compound	symmetry	system	functional	remark	result
YCo3NiSn	P2/m	-	PET-OMat-S (machine-learned potential)	-	cell volume per atom 15 Å3/atom
InBi3Ta4O16	#1	-	DFT-r2SCAN	-	average ε_∞ 5.465; mean long-wavelength refractive index 2.338
Nb6As5P	#189	-	MACE-MPA-0 (machine-learned potential)	-	Hill-averaged shear modulus G_H 105.8 GPa; Hill Young's modulus E_H 261.4 GPa; C11 240.3 GPa; C12 80.96 GPa; C13 122.4 GPa; C33 418.5 GPa
CaZn7S5Se3	P3m1	-	PET-OMat-S+D3(BJ) (machine-learned potential)	-	E_form -0.9 eV per atom
MnAl2S2Se2	#1	-	DFT-PBEsol	-	cell volume per atom 23 Å3/atom
Ag3AuAl	#8	-	DFT-PBEsol	-	cell volume per atom 16 Å3/atom
TaAl	P63/mmc	-	DFT-r2SCAN	-	cell volume per atom 17 Å3/atom
Zr2InAl	P4/mmm	-	DFT (LDA)	-	cell volume per atom 19 Å3/atom
Cs2PdH4	#136	uniaxially strained by +2.4% along [001]	DFT-HSE06	-	calculated VBM–CBM gap 4.2 eV
Cd8S2Te5Se	P1	-	SevenNet-l3i5 (machine-learned potential)	-	bulk elastic modulus 38 GPa
YAuCu	I4mm	-	DFT-r2SCAN	-	phonon-induced electrical resistivity parallel to the basal plane at 300 K 17.47 uOhm cm; e-ph resistivity at 300 K (I ∥ c) 15.60 uOhm cm; dimensionless electron–phonon coupling λ_el-ph 0.308; electron MFP at 300 K 9.667 nm
TiZrSn2Bi2	P4mm	-	DFT (LDA)	-	cell volume per atom 23 Å3/atom
Nb2WMo3	#35	-	vdW-DF3-opt1	-	cell volume per atom 16 Å3/atom
BaBiSe3	C2/m	-	PET-OMat-S (machine-learned potential)	-	Hill-averaged shear modulus G_H 10.02 GPa; Hill Young's modulus E_H 26.17 GPa; Poisson's ratio (Voigt–Reuss–Hill average) 0.305; longitudinal acoustic velocity (polycrystalline average) 2.578 km s⁻¹; transverse sound velocity v_t of the polycrystalline aggregate 1.365 km s⁻¹; Debye characteristic temperature from elastic data 137.6 K
HfAgGa2	#123	at the lattice parameters of NbAgGa2	DFT-HSE06	-	density of states N(E) averaged over approximately E_F ± 0.2 eV 0.236 states/eV per atom
BaZnAgGe2	#119	-	r2SCAN+D3(BJ)	-	density of states N(E) averaged over approximately E_F ± 0.2 eV 0.269 states/eV per atom
tetrarooseveltite (BiAsO4)	-	-	DFT-PBEsol	-	C33 183.6 GPa; C44 45.26 GPa; Poisson's ratio (Voigt–Reuss–Hill average) 0.350; longitudinal acoustic velocity (polycrystalline average) 5.157 km s⁻¹; transverse sound velocity v_t of the polycrystalline aggregate 2.478 km s⁻¹; Debye characteristic temperature from elastic data 355.9 K
Fe2PtPd	P4/mmm	-	DFT-HSE06	-	lowest ω_opt(Γ) (< 0 if imaginary) 125.8 cm^-1
In2GaNSb2	P3m1	+1.5% biaxial strain in the (11-20) plane	DFT (LDA)	-	calculated VBM–CBM gap 0.0 eV
HfAuMg2	F-43m	-	DFT-HSE06	-	density of states N(E) averaged over approximately E_F ± 0.2 eV 0.403 states/eV per atom; Hill-averaged shear modulus G_H 40.72 GPa; Hill Young's modulus E_H 106.3 GPa; C11 117.0 GPa; C12 78.24 GPa; C44 66.61 GPa
CuScGeS4	#82	-	DFT-PBEsol	without LO-TO splitting	highest optical phonon frequency at Γ 370 cm^-1
ReAlPb	#107	-	DFT-HSE06	-	cell volume per atom 17 Å3/atom
Cd3HgSe2Te2	P3m1	-	DFT (LDA)	-	cell volume per atom 30 Å3/atom
RuB2	#59	-1% biaxial strain parallel to (100)	MACE-MPA-0 (machine-learned potential)	-	elastic strain energy 3.652 meV per atom; mean in-plane normal stress in the tension-positive convention -6.635 GPa
CoPt2Al4	#166	+1.2% biaxial strain parallel to (0001)	DFT (LDA)	-	density of states N(E) averaged over approximately E_F ± 0.2 eV 0.198 states/eV per atom
BaSrCdF6	#44	-	DFT-PBEsol	doubtful	reciprocal of the direction-averaged inverse hole effective mass 4.251 m₀
RbK2AgO2	I4/mmm	-	DFT-PBEsol	-	static relative permittivity 10
Ti4TaW3Al2	#99	-	SCAN	doubtful: it includes the strain energy of another functional's geometry	E_form -0.2 eV per atom
Fr3CsPt2H4	Amm2	-	DFT-r2SCAN	-	Γ-point frequency of the computational cell's topmost phonon branch 1984 cm^-1; ΔH_mix relative to Fr2PtH2 (I4/mmm) and Cs2PtH2 (I4/mmm) 0.604 meV per atom
B4NP2As	#25	-	DFT-PBEsol	without LO-TO splitting	highest optical phonon frequency at Γ 865 cm^-1
VFe4	#139	-	DFT-r2SCAN	doubtful	cell volume per atom 12 Å3/atom
YScIn2N4	#119	+4.5% biaxial strain parallel to (001)	DFT-r2SCAN	-	elastic strain energy 37.42 meV per atom; mean in-plane normal stress in the tension-positive convention 9.529 GPa